Calculated properties

When nitrogen at an interstitial site paired with oxygen at an interstitial site in Si (charge state +1, Cs symmetry) is calculated with RPBE at r2SCAN's lattice, the N–Si separation averaged over 3 neighbours of the defect's nitrogen atom (64-site supercell, single-k-point sampling) is 1.748 Å and the O–Si separation averaged over 2 neighbours of the defect's oxygen atom (64-site supercell, single-k-point sampling) is 1.787 Å.